DFT results

crystal  symmetry  theory  mean electron effective mass [m_e]
nickelaustinite (CaNi(AsO4)(OH))  -  r²SCAN+U  0.50
Ba2MgBiAs  Cmc21, No. 36  r²SCAN+rVV10  0.22
Li5(PO4)F2  Amm2, No. 38  r2SCAN meta-GGA  0.71
Mg30ZnVO32  P4/mmm  r²SCAN+U  0.38
tavorite-type LiMn(PO4)F  -  r²SCAN+U  3.30
GdScO3  P63/mmc  r2SCAN meta-GGA  0.96
Fr2PtH6  Fm-3m, No. 225  r2SCAN meta-GGA  1.10
Ag5Bi2F12  C2/m  r2SCAN meta-GGA  7.00
GaTeI  Pmn21, No. 31  r²SCAN+rVV10  0.36
LiAc2TaS6  R-3, No. 148  r2SCAN meta-GGA  0.87
CuPtWO6  Pc  r2SCAN meta-GGA  3.40
Sr3Y2PuN6  C2/m  r2SCAN meta-GGA  5.60